DFT results

gaseous NiCl2(NHMe2) by ωB97M-V//PBE0-D3(BJ) => broken-symmetry (BS) singlet energy referenced to the triplet 42.9 kJ/mol
gaseous TiBr2 by ωB97M-V//PBE0-D3(BJ) => broken-symmetry (BS) singlet energy referenced to the triplet 34.7 kJ/mol
gaseous IrI by ωB97M(2)//PBE0-D3(BJ) (remark: spin-orbit coupling is treated only roughly) => broken-symmetry (BS) singlet energy referenced to the triplet 31.5 kJ/mol
gaseous CH2 by r²SCAN-D4//PBE0-D3(BJ) => broken-symmetry (BS) singlet energy referenced to the triplet 33.6 kJ/mol